First-principles data

According to r2SCAN+D3(BJ), C4H10Se (P1) has an E$_{form}$ of -0.16 eV per atom. According to vdW-DF2, LaZrPd$_{2}$Ge$_{2}$ (P$\bar{3}$m1, no. 164) has an E$_{form}$ of -0.75 eV per atom. According to r2SCAN+rVV10, PbHgSe$_{2}$ (P4/mmm, no. 123) (remark: doubtful: it includes the strain energy of another functional's geometry) has an E$_{form}$ of -0.13 eV per atom. According to vdW-DF-cx, MgNi$_{2}$Al (Fm$\bar{3}$m, no. 225) has an E$_{form}$ of -0.41 eV per atom. At the OFR2 level, ScGeTaO$_{6}$ (P4$_{2}$nm, no. 102) shows an E$_{form}$ of -2.72 eV per atom. According to MACE-MPA-0 (machine-learned potential), Ta3WB3 (R3m) has an E$_{form}$ of -0.42 eV per atom. According to MACE-MPA-0 (machine-learned potential), Au2AsPS8 (P-4) has an E$_{form}$ of 0.05 eV per atom. At the DFT (r2SCAN) level, ordered W$_{0.75}$Mo$_{0.25}$O$_{3}$ (Cm, no. 8) shows an E$_{form}$ of -2.26 eV per atom. At the DFT (r2SCAN) level, Al$_{4}$MnPd$_{5}$ (P4/mmm, no. 123) (remark: not the ground state) shows an E$_{form}$ of -0.83 eV per atom. According to RPA@r2SCAN, Cu$_{2}$In (I4/mmm, no. 139) has an E$_{form}$ of -0.02 eV per atom. When Cu2In (η, P63/mmc) is measured, the formation enthalpy is -24 kJ/mol. At the SevenNet-0 (machine-learned potential) level, Ti$_{2}$Nb$_{2}$WRu$_{3}$ (P4mm, no. 99) shows an E$_{form}$ of -0.43 eV per atom. At the hybrid DFT (HSE06) level, Ca2Sc3Se6 (C2/m) shows an E$_{form}$ of -2.03 eV per atom. According to DFT (r2SCAN), KMn$_{3}$O$_{6}$ (C2/m, no. 12) has an E$_{form}$ of -2.08 eV per atom. At the rev-vdW-DF2 level, RhNi3Al4 (P4/mmm) shows an E$_{form}$ of -0.75 eV per atom. At the PET-OMat-S (machine-learned potential) level, Li$_{2}$GeSe$_{3}$ (Imm2, no. 44) shows an E$_{form}$ of -0.78 eV per atom. At the MACE-MPA-0 (machine-learned potential) level, PtTe (P6$_{3}$/mmc, no. 194) shows an E$_{form}$ of -0.25 eV per atom.